r2SCAN+rVV10 predicts that Ge6 Sr1 [R-3m] has a formation energy of -0.21 eV per atom.
r2SCAN+U+rVV10 gives Tl2TiO5 [Pnma] a formation energy of -1.72 eV per atom.
r2SCAN+rVV10 gives Fe1 Li1 Te4 Zn2 [I-42m] a formation energy of -0.45 eV per atom.
r2SCAN+U predicts that Ca1 Cu3 O12 Re4 [Im-3] has a formation energy of -1.59 eV per atom.
r2SCAN gives Zr3C [P-3m1] a formation energy of -0.48 eV per atom.
r2SCAN+U gives Cr1 O6 Sr2 Tc1 [R-3] a formation energy of -2.63 eV per atom.
r2SCAN gives K1 S6 Sb3 [C2/c] a formation energy of -0.46 eV per atom.
r2SCAN+U predicts that Fe10V9O30 [P1] has a formation energy of -2.07 eV per atom.
r2SCAN predicts that Fe3RuAl8 [P42/mnm] has a formation energy of -0.37 eV per atom.
r2SCAN+rVV10 gives In2 Pt1 Rh3 Sb2 [Pm] a formation energy of -0.48 eV per atom.
r2SCAN gives Ti6CuGa [P4/mmm] a formation energy of -0.09 eV per atom.
HSE06 predicts that MoBO3 [R-3c] has a formation energy of -2.10 eV per atom.
r2SCAN+U+rVV10 predicts that O8 W3 [Cmmm] has a formation energy of -2.11 eV per atom. In the lab, O8 W3 (monoclinic) shows a formation enthalpy of -2274 kJ/mol (298 K).
r2SCAN+rVV10 gives As2 Bi4 S3 [P-3m1] a formation energy of -0.21 eV per atom.
r2SCAN+rVV10 gives Bi4 Ga1 Y1 Zn3 [P21/c] a formation energy of -0.22 eV per atom.
r2SCAN gives Hf1 O6 W2 [P21/c] a formation energy of -2.63 eV per atom.